Simulation summary

With rev-vdW-DF2, we obtain for the reaction Ru(cyclo[CH2CHCHCHCHCH])(cymene)* → Ru(cymene)* + cyclo[CH2CHCHCHCHCH]* on Ru(10-15) (cymene: p-cymene) (remark: this method puts whole depositions too far uphill) a reaction energy with each species adsorbed separately of -0.61 eV. With optB88-vdW//rev-vdW-DF2, we obtain for the elementary step CH₃NC* + * → CH₂NC* + H* on Mo(110) (remark: not checked against measurements) a reaction energy with each species adsorbed separately of 0.08 eV.